DFT results

| Crystal | Symmetry | System | Theory | Result |
|---|---|---|---|---|
| Pt2AgAuGa4 | Pm | +1% biaxial strain in the (010) plane | DFT-r2SCAN | longest Pt–neighbour distance in the first coordination sphere 2.606 Å; strain along the (010) plane normal -1.543 % |
| Cu8 Pb1 Pt6 Sn1 | P-1, triclinic | under biaxial strain of -0.5% in the (001) plane | DFT-r2SCAN | longest Pt–neighbour distance in the first coordination sphere 2.856 Å; strain along the (001) plane normal 0.555 % |